DFT results

With r²SCAN, we obtain for CaMg2N2 (space group P-3m1) a crystallographic density D_x of 2.97 g cm⁻³, an energy relative to the most stable decomposition products of -47 meV/atom and a cohesive energy of the solid of 4.01 eV per atom.